Simulation summary

formula	symmetry	theory	lowest formation energy of an A$_{B}$ + B$_{A}$ antisite defect pair [eV]
Rb2Zn5As4	Cmcm	r²SCAN	2.42
SnCdAg$_{2}$Se$_{2}$S$_{2}$	C2, No. 5	r²SCAN+rVV10	0.18